First-principles data

pristine monoclinic ZrO2(-111), C atom (bonded to 3 H and S) of intact adsorbed MeSH, areal coverage of 0.75 per square nanometer | r2SCAN+rVV10 (remark: at best metastable, as a reacted form is lower) | bond length d(C-H) 1.09 Å | bond length d(C-S) 1.81 Å | height z (z = 0 at the top heavy atom of the adsorbate-free surface) 1.9 Å
bare α-Al2O3(0001), C atom (bonded to 2 H, and to O and Al of the surface) of intact adsorbed CH2, coverage 0.73 per nm² | r2SCAN+rVV10 | bond length d(C-H) 1.09 Å | distance from adsorbate C to the bonded surface O atom 1.55 Å | distance from adsorbate C to the bonded surface Al atom 1.92 Å | height z (z = 0 at the top heavy atom of the adsorbate-free surface) 1.4 Å
hydroxylated anatase TiO2(001), with 4.7 terminal OH per nm², C atom (in C7H20NSi, which has no bond to the surface; bonded to 2 H, N and C; one of 2 alike) of reacted SiMe3(NEt2) (turned into C7H20NSi (with H from the slab, with no bond to the surface)), coverage 0.78 per nm² | r2SCAN+rVV10 (remark: the real surface's full reconstruction is left out; other products may be lower) | bond length d(C-H) 1.09 Å | bond length d(C-N) 1.50 Å | C–C bond length 1.51 Å | height z (z = 0 at the top heavy atom of the adsorbate-free surface) 2.7 Å
hydroxyl-covered m-HfO2(-111) with terminal OH at 2.3/nm², bridging OH at 2.3/nm² and H2O at 2.3/nm², C atom (bonded to H, N and C; one of 2 alike) of intact adsorbed pyridine, areal coverage of 0.76 per square nanometer | r2SCAN+rVV10 | bond length d(C-H) 1.08 Å | bond length d(C-N) 1.34 Å | C–C bond length 1.39 Å | height z (z = 0 at the top heavy atom of the adsorbate-free surface) 1.0 Å
TiN(111), with a full layer of O in the places of the next N, and H on one O in three, C atom (in C8H27HfN4; bonded to 3 H and N; one of 8 alike) of reacted Hf(NMe2)4 (turned into C8H27HfN4 (with H3 from the slab, on O)), coverage 0.62 per nm² | r2SCAN+rVV10 (remark: an idealized termination; other products may be lower) | bond length d(C-H) 1.09 Å | bond length d(C-N) 1.48 Å | height z (z = 0 at the top heavy atom of the adsorbate-free surface) 2.6 Å